Calculated properties

With ωB97X-D3(BJ), we obtain for the gas-phase protolysis MoH2Cp2 + HCl → MoHCp2Cl + H2 a Mo-H distance (reacting bond in the first reactant) of 1.67 Å, a Mo-H Mayer bond order (reacting bond in the first reactant) of 0.84, a Hirshfeld charge on the Mo in the first reactant of 0.35 e, a H-Cl distance (reacting bond in the second reactant) of 1.28 Å and a H-Cl Mayer bond order (reacting bond in the second reactant) of 0.99.
Calculations on dissociative ionization of gaseous CH2CHO into C2H3 + O⁺ + 2 e⁻ by electron impact (parent molecule: vinoxy radical) with ωB97M-V//ωB97X-D3(BJ) (remark: not checked against measurements; unsure, as CCSD(T) disagrees) yield a thermochemical threshold energy at 0 K of 19.30 eV.
Calculations on AlHF2 on Ir(111) with optB88-vdW//rev-vdW-DF2 (remark: the same calculation in rev-vdW-DF2 missed its lab check; a bond is so stretched that an adsorbate may be little more than its pieces) yield an adsorption energy (negative if bound) of -2.52 eV and a formation energy (against Al(s), HF(g) and H2(g)) of -5.02 eV.
With r²SCAN-D4//ωB97X-D3(BJ), we obtain for the gas-phase protolysis ZrF4 + HCl → ZrClF3 + HF (remark: the same calculation in ωB97M-V missed its lab check on activation energies; the saddle lies below the separated products) an activation enthalpy at 298 K (from separated reactants, singlet path) of -0.7 kJ/mol.